* Ta<sub>3</sub>V<sub>3</sub>B<sub>4</sub> (tantalum vanadium boride) in P2/m, neutral vanadium-site vacancy (6-fold site), 30-atom simulation cell, with respect to the elemental phases: r²SCAN defect formation energy 5.2 eV
* ordered Hf<sub>0.25</sub>Zr<sub>0.75</sub>O<sub>2</sub> in Pmm2, neutral O-site vacancy (site 6 of 6), 24-atom simulation cell, with respect to the elemental phases: GGA-PBE (remark: doubtful: it includes the strain energy of another functional's geometry) defect formation energy 5.7 eV
* GeHf<sub>5</sub>N<sub>8</sub> in I-4, neutral H interstitial, 28-atom simulation cell, with respect to the elemental phases: MACE-MPA-0+D3(BJ) (machine-learned potential) (remark: doubtful: it relaxed to a cell whose proportions differ from the given one's by over 8%) defect formation energy -0.6 eV
* Ti<sub>2</sub>CN in R-3m, neutral H interstitial, 28-atom simulation cell, with respect to the elemental phases: LDA (remark: doubtful: it includes the strain energy of another functional's geometry) defect formation energy 0.9 eV